Computed values

Within r2SCANh, Ga2Al5P4Sb3 (space group R3m) is found to have a computed energy band gap of 0.62 eV. Sr2PtAl (space group R3m) (uniaxial strain ∥ [11-20]: +1%) was studied in HISS, where its computed energy band gap equals 0.00 eV. Within hybrid DFT (HSE06), ordered Cs1.5Rb0.5NiO2 (space group Amm2) is found to have a computed energy band gap of 3.88 eV. ScPdCoIn (space group F-43m) was studied in rev-vdW-DF2+SOC, where its computed energy band gap equals 0.00 eV.